Within DFT (PBEsol), Cd5ZnS6 [P3m1] is found to have a softest optical mode frequency at q = 0 (negative if unstable) of 26.32 cm^-1, an average lattice thermal conductivity at 300 K of 8.138 W/m-K, an in-plane (⊥ c) lattice thermal conductivity at 300 K of 8.239 W/m-K and an isotropic average of the lattice thermal conductivity tensor at 300 K in the absence of isotopic disorder of 8.457 W/m-K.
ScZr<sub>4</sub>Ga [Cmmm, orthorhombic] was studied in DFT (PBEsol), where its softest optical mode frequency at q = 0 (negative if unstable) equals 63.37 cm^-1.
SrYAl<sub>2</sub> [Amm2, orthorhombic] was studied in hybrid DFT (HSE06) (remark: doubtful: it relaxed to a cell whose proportions differ from the given one's by over 8%), where its softest optical mode frequency at q = 0 (negative if unstable) equals 100.2 cm^-1.
ordered Cs<sub>0.5</sub>Rb<sub>0.5</sub>Cl [P4/mmm, tetragonal] was studied in DFT (PBEsol), where its softest optical mode frequency at q = 0 (negative if unstable) equals 43.32 cm^-1, its mean high-frequency relative permittivity equals 2.870, its mean long-wavelength refractive index equals 1.694 and its optical birefringence (extraordinary minus ordinary) equals -0.002.
Within DFT (r2SCAN), Hg2Cd2Se3Te [Pm] (-0.75% biaxial strain in the (100) plane) is found to have a softest optical mode frequency at q = 0 (negative if unstable) of 17.76 cm^-1.
Within DFT (PBEsol), double perovskite LiLa<sub>2</sub>NbO<sub>6</sub> is found to have a softest optical mode frequency at q = 0 (negative if unstable) of 68.95 cm^-1.
Mg<sub>2</sub>In<sub>3</sub> [R-3m, rhombohedral] was studied in PET-OMat-S (machine-learned potential), where its softest optical mode frequency at q = 0 (negative if unstable) equals 33.20 cm^-1.
NbWSSe<sub>3</sub> [P3m1, trigonal] (+1.6% biaxial strain in the (0001) plane) was studied in r2SCAN+D3(BJ), where its softest optical mode frequency at q = 0 (negative if unstable) equals 22.23 cm^-1.
ordered Sc<sub>2</sub>Hf<sub>0.5</sub>Ti<sub>0.5</sub>Ir<sub>3</sub> [C2/m, monoclinic] (-0.5% biaxial strain in the (100) plane) was studied in DFT (PBEsol), where its softest optical mode frequency at q = 0 (negative if unstable) equals 68.32 cm^-1.
Within HISS, Ti<sub>2</sub>NbC [C2/m, monoclinic] is found to have a softest optical mode frequency at q = 0 (negative if unstable) of 47.69 cm^-1.
L12 Fe3Ga [Pm-3m] (+3% shear strain between [001] and [110]) was studied in DFT (PBEsol), where its softest optical mode frequency at q = 0 (negative if unstable) equals 191.8 cm^-1.
Within DFT (PBEsol), Mn<sub>4</sub>Co<sub>4</sub>BiSb<sub>3</sub> [P-43m, cubic] (on the lattice of Mn4Rh4BiSb3) is found to have a softest optical mode frequency at q = 0 (negative if unstable) of 75.55 cm^-1.
Ba2TlSbO6 [I4/m] (at 4 GPa) was studied in hybrid DFT (HSE06), where its softest optical mode frequency at q = 0 (negative if unstable) equals 41.50 cm^-1.
Ag3VSSe3 [R3m] was studied in DFT (r2SCAN), where its softest optical mode frequency at q = 0 (negative if unstable) equals 32.33 cm^-1.
Within hybrid DFT (HSE06), Sr<sub>2</sub>ScNbO<sub>6</sub> [R-3, rhombohedral] is found to have a softest optical mode frequency at q = 0 (negative if unstable) of -25.92 cm^-1.
Within DFT (r2SCAN), TiCo2Pt [P4/mmm] (-0.75% biaxial strain in the (001) plane) (remark: doubtful) is found to have a softest optical mode frequency at q = 0 (negative if unstable) of 145.7 cm^-1.